Simulation summary

Ru at the Σ5 (310)[001] symmetric tilt grain boundary in fcc Rh, one solute atom per 0.91 nm² / DFT (PBEsol) (remark: the same calculation in r2SCAN missed its lab check) / segregation energy from a substitutional site in bulk Rh (negative if bound) (most stable site): -0.09 eV